Computed values

isolated Co adatom on Ru(0001) with 25% Ge in the top layer
functional: DFT-PBEsol
remark: the same calculation in r2SCAN+rVV10 missed its lab check on metal adatoms; the added element's arrangement is assumed
adsorption energy from the free atom (negative if bound): -4.411 eV

one adsorbed Al atom on a (111)-oriented Rh substrate compressed by 1.5% along both in-plane directions
functional: DFT-PBEsol
remark: the same calculation in r2SCAN+rVV10 missed its lab check on metal adatoms
adsorption energy from the free atom (negative if bound): -4.647 eV